gas-phase dissociation AlCpCl → AlCp + Cl; ωB97M-V//ωB97X-D3(BJ) (remark: not checked against measurements); bond cleavage energy at 0 K 2.65 eV
reaction W(CO)3(N2)(g) → W(CO)3(g) + N2(g); B2GP-PLYP-D3(BJ)//ωB97X-D3(BJ) (remark: not checked against measurements); bond cleavage energy at 0 K 1.12 eV
gas-phase dissociation GeH(OMe) → GeH + OCH3; ωB97M-V//ωB97X-D3(BJ) (remark: not checked against measurements); bond cleavage energy at 0 K 3.72 eV
removal of one chlorine atom from an isolated HfFCl2 molecule to leave HfFCl; CCSD(T)//ωB97X-D3(BJ) (remark: not checked against measurements; spin-contaminated); bond cleavage energy at 0 K 5.10 eV
the gas-phase dissociation SiF3(NEtMe) → SiF3 + NEtMe; CCSD(T)//ωB97X-D3(BJ) (remark: not checked against measurements); bond cleavage energy at 0 K 4.59 eV
removal of one oxygen atom from an isolated SbOBr3 molecule to leave SbBr3; B2GP-PLYP-D3(BJ)//ωB97X-D3(BJ) (remark: not checked against measurements); bond cleavage energy at 0 K 2.38 eV
the gas-phase dissociation SiEtCl2 → SiCl2 + C2H5; CCSD(T)//ωB97X-D3(BJ) (remark: not checked against measurements); bond cleavage energy at 0 K 1.87 eV
the gas-phase dissociation InF2Cl → InFCl + F; r²SCAN-D4//ωB97X-D3(BJ) (remark: not checked against measurements); bond cleavage energy at 0 K 4.35 eV
removal of one hydrogen atom from an isolated GeH(OH)3 molecule to leave Ge(OH)3; ωB97M-V//ωB97X-D3(BJ) (remark: not checked against measurements); bond cleavage energy at 0 K 3.48 eV
removal of one bromine atom from an isolated SiHClBr molecule to leave SiHCl; ωB97M-V//ωB97X-D3(BJ) (remark: not checked against measurements); bond cleavage energy at 0 K 2.47 eV
removal of one bromine atom from an isolated InFBr molecule to leave InF; PBE0-D3(BJ)//ωB97X-D3(BJ) (remark: not checked against measurements); bond cleavage energy at 0 K 1.37 eV
removal of one iodine atom from an isolated VI3 molecule to leave VI2; B2GP-PLYP-D3(BJ)//ωB97X-D3(BJ) (remark: not checked against measurements; an electronic state is unsure); bond cleavage energy at 0 K 2.12 eV
dissociation of gaseous OsS into Os and S atoms; r²SCAN-D4//ωB97X-D3(BJ) (remark: not checked against measurements; includes a large, rough spin-orbit shift); bond cleavage energy at 0 K 4.30 eV
reaction SiF(OH)3(g) → SiF(OH)2(g) + OH(g); CCSD(T)//ωB97X-D3(BJ) (remark: not checked against measurements); bond cleavage energy at 0 K 5.94 eV
the gas-phase dissociation Zn(allyl)Me → Zn(allyl) + CH3; B2GP-PLYP-D3(BJ)//ωB97X-D3(BJ) (remark: not checked against measurements); bond cleavage energy at 0 K 2.95 eV
removal of one chlorine atom from an isolated IrF3Cl molecule to leave IrF3; B2GP-PLYP-D3(BJ)//ωB97X-D3(BJ) (remark: not checked against measurements); bond cleavage energy at 0 K 2.89 eV
gas-phase dissociation SiH2(tBu) → SiH(tBu) + H; PBE0-D3(BJ)//ωB97X-D3(BJ) (remark: not checked against measurements); bond cleavage energy at 0 K 2.91 eV
removal of one fluorine atom from an isolated SbFCl molecule to leave SbCl; B2GP-PLYP-D3(BJ)//ωB97X-D3(BJ) (remark: not checked against measurements); bond cleavage energy at 0 K 4.32 eV
the gas-phase dissociation TeO(OH)2 → Te(OH)2 + O; CCSD(T)//ωB97X-D3(BJ) (remark: not checked against measurements); bond cleavage energy at 0 K 4.22 eV
gas-phase dissociation NEtMe → NEt + CH3, parent molecule: ethylmethylaminyl radical; ωB97M-V//ωB97X-D3(BJ) (remark: not checked against measurements); bond cleavage energy at 0 K 3.15 eV
gas-phase dissociation EtSH → C2H5 + SH, parent molecule: ethanethiol; ωB97M-V//ωB97X-D3(BJ) (remark: not checked against measurements); bond cleavage energy at 0 K 3.13 eV
the gas-phase dissociation GaCl(OMe) → GaCl + OCH3; CCSD(T)//ωB97X-D3(BJ) (remark: not checked against measurements); bond cleavage energy at 0 K 1.51 eV
gas-phase dissociation Mo(EtCp) → Mo + EtCp; PBE0-D3(BJ)//ωB97X-D3(BJ) (remark: not checked against measurements); bond cleavage energy at 0 K 2.11 eV
the gas-phase dissociation FeBr(CO)4 → Fe(CO)4 + Br; r²SCAN-D4//ωB97X-D3(BJ) (remark: not checked against measurements; a ground state's spin is unsure); bond cleavage energy at 0 K 2.66 eV
the gas-phase dissociation NbF2Cl2 → NbF2Cl + Cl; ωB97M-V//ωB97X-D3(BJ) (remark: not checked against measurements); bond cleavage energy at 0 K 4.05 eV
the gas-phase dissociation SnMe(OH)2 → Sn(OH)2 + CH3; PBE0-D3(BJ)//ωB97X-D3(BJ) (remark: not checked against measurements); bond cleavage energy at 0 K 0.83 eV
gas-phase dissociation SiH(OEt) → SiH + OEt; CCSD(T)//ωB97X-D3(BJ) (remark: not checked against measurements; a structure keeps a stray imaginary mode); bond cleavage energy at 0 K 4.68 eV
gas-phase dissociation SiH(NHMe) → SiH + NHMe; PBE0-D3(BJ)//ωB97X-D3(BJ) (remark: not checked against measurements); bond cleavage energy at 0 K 4.18 eV
gas-phase dissociation InMe(O2CH) → InMe + O2CH; ωB97M-V//ωB97X-D3(BJ) (remark: not checked against measurements); bond cleavage energy at 0 K 3.04 eV
gas-phase dissociation AlF3(SMe2) → AlF2(SMe2) + F; PBE0-D3(BJ)//ωB97X-D3(BJ) (remark: not checked against measurements); bond cleavage energy at 0 K 6.76 eV
gas-phase dissociation SiMeF → SiF + CH3; CCSD(T)//ωB97X-D3(BJ) (remark: not checked against measurements); bond cleavage energy at 0 K 3.20 eV
the gas-phase dissociation SiMe2F → SiMeF + CH3; ωB97M-V//ωB97X-D3(BJ) (remark: not checked against measurements); bond cleavage energy at 0 K 2.22 eV